DFT results

Calculations on CaSn2O5 (Cmcm, no. 63) with r2SCAN meta-GGA (remark: without LO-TO splitting) yield a highest zone-center phonon frequency of 736 cm⁻¹.